Simulation summary

DFT-r2SCAN predicts that Tb5Pd2In4 [Pbam] has a zz component of the Pd electric-field-gradient tensor in its principal axis system of 13.5 ×10²¹ V/m², an electric field gradient asymmetry η at the palladium nucleus of 0.42, a modulus of the palladium nuclear quadrupole coupling e²Qq/h of 215 MHz and a highest Pd NQR frequency of 62.3 MHz.